DFT results

With LAK on r2SCAN geometries, we obtain for a Ga atom (bonded to 5 O; 2.40 Å from the defect) at interstitial H (charge +1; as a hydroxyl; nearest metals Ga at 2.4 Å, Ga at 2.4 Å, Ga at 2.7 Å, In at 3.1 Å and Ga at 3.1 Å) in amorphous oxide with a metal composition of In:Ga:Zn = 1:4:1 (remark: such values missed their lab check; a learned potential made the glass) a nuclear quadrupole coupling constant C_Q of ⁷¹Ga of 13.1 MHz. With HSE06 on r2SCAN geometries, we obtain for a Ga atom (bonded to 4 O; 2.30 Å from the defect) at an O vacancy (charge +2; the missing O was bonded to 2 In and 2 Ga; nearest metals Ga at 2.3 Å, In at 2.3 Å, Ga at 2.4 Å, In at 2.6 Å and Ga at 3.4 Å) in amorphous In-Ga oxide (In:Ga = 3:1) (remark: such values missed their lab check; a learned potential made the glass; includes a lasting rearrangement of the glass) a nuclear quadrupole coupling constant C_Q of ⁷¹Ga of 29.6 MHz.